Simulation summary

When a neutral vacancy on the magnesium sublattice (V_Mg) in MgPdTi in No. 129 (54-atom supercell) is calculated with HSE06, the DOS within ~0.4 eV of EF is 0.395 states/eV per atom.

When substitutional cadmium on the titanium site (Cd_Ti) in A15 PtTi3 (on 1 of 24 sublattice sites) is calculated with r2SCAN, the DOS within ~0.4 eV of EF is 1.088 states/eV per atom.

When Pb substituting for Mg (next to 12 Mg) in Mg7Au in Fm-3m (1 in 56) is calculated with HSE06 (remark: doubtful), the DOS within ~0.4 eV of EF is 0.417 states/eV per atom.

When ordered Sr2Al0.5Ga2.5 in No. 38 is calculated with PBEsol, the DOS within ~0.4 eV of EF is 0.617 states/eV per atom, the shear modulus (VRH average) is 26.65 GPa, the polycrystalline Young's modulus (Hill) is 65.11 GPa, the highest Γ-point phonon frequency of the simulation cell is 290.4 cm⁻¹, the isotropic Poisson ratio (VRH) is 0.222 and the aggregate compressional wave velocity VP is 4.114 km s⁻¹.

When Mo3S6Se2Sn in No. 156 is calculated with rVV10, the DOS within ~0.4 eV of EF is 0.092 states/eV per atom.

When a neutral indium-on-aluminum antisite (In_Al) in AlAs6In5 in No. 2 (48-atom supercell) is calculated with PBEsol, the DOS within ~0.4 eV of EF is 0.482 states/eV per atom.

We ran r2SCAN+SOC on MoTi in No. 59 and found that its DOS within ~0.4 eV of EF is 0.950 states/eV per atom.

We ran LDA on Mg3O2Sc9 in No. 164 and found that its DOS within ~0.4 eV of EF is 1.004 states/eV per atom.